First-principles data

PET-OMAD-S+D3(BJ) (machine-learned potential) gives a 2D sheet of BiSbSe2Te (space group C2/m, monoclinic) (2 monolayers) an energy of cleavage of 0.70 J/m².
PBEsol gives an arsenic-for-silicon substitution (As_Si) (next to 2 Nb, 6 Si and 4 Ta) in ordered Nb0.5Ta0.5Si (space group Pmm2, orthorhombic) (25% As-doped) a DOS within ~0.4 eV of EF of 0.492 states/eV per atom.